Computed values

Formula; Symmetry; Case; observed; Theory; Remark; Result
Ba2CaTe3(01-12); P-3m1; -; -; r2SCAN+rVV10; -; surface formation energy 0.39 J m⁻²
InAsTe3; P21/m; Zr atom occupying an As lattice site; -; a hydrogen-like model (on r2SCAN+rVV10's band mass); a hydrogen-like estimate; "ionisation energy of the defect's deepest level with respect to the nearer band edge (HSE06) 0.00 eV; Zr donor level below the conduction band minimum (HSE06) 0.00 eV"
Ca7GeTe8F48; R3m; -; -; r2SCAN0; -; "mass per unit volume 3.22 g/cm³; energy relative to competing phases 116 meV atom⁻¹"
Cd13TeS12(4-1-32); R-3; -; -; r2SCAN+rVV10; -; ionization potential 5.43 eV
Pb15InTe16; Im-3m; -; -; revTPSS; -; "mass per unit volume 8.01 g/cm³; N(E_F) 0.18 per eV per atom"
RbNa2Ba2H5Br2; I4/mmm; -; -; r2SCAN meta-GGA; -; ΔE_f -0.97 eV/atom
RaHfN2; P4/nmm; -; -; r2SCAN+rVV10; -; ΔE_f -1.53 eV/atom
Zr3NbAl2; P-3m1; -; -; r2SCAN meta-GGA; -; "maximum atomic magnetic moment μ_max 0.35 μB; magnetisation μ_0M 0.00 T; unsigned degree of spin polarisation at E_F 0.00 %; energy gain of the FM state over the most stable alternative spin configuration -8 meV per magnetic atom"
CsPt2Te3; R-3m; -; -; r2SCAN+rVV10; -; average volume per atom 32.5 Å^3/atom
Cu3GaS4; I-42m; -; -; r2SCAN meta-GGA; -; ΔE_f -0.51 eV/atom
Li2NiSn; F-43m; -; -; r2SCAN+rVV10; -; average volume per atom 14.2 Å^3/atom
YWO4; P2/c; -; -; r2SCAN meta-GGA; -; incompressibility 170 GPa
MnIn18Ga17As35Se; Pm; -; -; r2SCAN+rVV10; -; "mass per unit volume 5.48 g/cm³; energy relative to competing phases 31 meV atom⁻¹; cohesive energy E_c 3.33 eV/atom; N(E_F) 0.00 per eV per atom"
scheelite-type HfSiO4; I41/a; start: r²SCAN; HfSiO4 (amorphous): band gap 6.0 eV; GW (G₀W₀@r2SCAN); -; theoretical band gap E_g 7.55 eV
NiPtAl2(331); Fm-3m; spin-unpolarized; -; r2SCAN+rVV10; -; surface formation energy 1.79 J m⁻²
RbTeOF5; P1; -; -; derived from HSE06, and from the study of self-trapping (r2SCAN, with the carrier's self-interaction removed), with any spin-orbit correction; -; theoretical energy gap, corrected for any spin-orbit coupling, minus the depth of the self-trapped hole (STH) state measured from the VBM 1.91 eV